Calculated properties

We ran r2SCAN meta-GGA on a neutral oxygen vacancy (5-fold site) in Ac2CoSnO6 (C2/m) (periodic cell with 30 atoms) (remark: not the ground state) and found that its net μ_spin per cell is 9 Bohr magnetons and its largest single-site spin moment (m_max) is 2.598 Bohr magnetons.
We ran r2SCAN+SOC on Sc4Rh3Cu (P4/mmm) and found that its density of states within about 0.2 eV of the Fermi energy is 0.380 states/eV per atom.
When the (100) surface of Sr3Al2Sn2 (Immm) (8.9 Å film) is calculated with DFT (PBEsol), the density of states within about 0.2 eV of the Fermi energy is 0.776 states/eV per atom.
We ran DFT (PBEsol) on TlMnAsI6 (P312) and found that its θD^el is 113.1 K.
We ran HSE06 hybrid DFT on a (010) film of Cs2Se (approximately 10 Å thick) and found that its theoretical Eg is 2.24 eV.
We ran r2SCAN meta-GGA on a neutral oxygen vacancy (1-fold site) in a sheet of CoTeMoO6 (periodic cell with 36 atoms) (remark: not the ground state; doubtful) and found that its electron affinity (EA) is 4.48 eV.
We ran optPBE-vdW on a neutral oxygen vacancy in ThOHCl (R-3m) (32-site supercell, all Δμ = 0 relative to the elemental phases) and found that its formation energy is 6.39 eV.
When a neutral copper self-interstitial in CuAsSe (Pnma) (periodic cell with 24 atoms) is calculated with HSE06 hybrid DFT, the density of states within about 0.4 eV of the Fermi energy is 0.096 states/eV per atom.
When a Cd2Hg2SSe3(11-20) slab (P3m1) (slab thickness = 4.3 Å) is calculated with HSE06 hybrid DFT, the electron affinity (EA) is 3.65 eV.
When a Sc3IrRh2Sn3(10-10) slab (P-62m) (slab thickness = 6.4 Å) is calculated with PET-OMAD-S (machine-learned potential), the E_surf is 1.52 J m⁻².
When AlCoNiCu (Pmmm) is calculated with HSE06 hybrid DFT, the density of states within about 0.4 eV of the Fermi energy is 0.331 states/eV per atom, the near-EF spin polarization is -6.14 % and the largest single-site spin moment (m_max) is 1.888 Bohr magnetons.
When a Sr3Al2Ge4(110) slab (C2/m) (slab thickness = 7.9 Å) is calculated with r2SCAN+D3(BJ), the ionisation energy is 2.93 eV.
When HfPt3Se5Te3 (P3m1) is calculated with EV93, the density of states within about 0.4 eV of the Fermi energy is 0.289 states/eV per atom.
We ran DFT-LDA on fluorine on the oxygen site (next to 2 Cd, 1 Ga and 1 In) in CdInGaO4 (Cm) (1 in every 16 substituted) (remark: doubtful: it includes the strain energy of another functional's geometry) and found that its substitution energy is -0.68 eV.
We ran N12 on RbGaSbH (P3m1) (remark: doubtful) and found that its hole conductivity effective mass (directional harmonic mean) is 0.098 mₑ.
We ran HSE06 hybrid DFT on GeSi5C2 (P3m1) and found that its density of states within about 0.4 eV of the Fermi energy is 0.132 states/eV per atom.